Simulation summary

PET-OMat-S (machine-learned potential) gives rhombohedral PbCd3S2Se2 (R3m) a V/N of 30 Å³ per atom.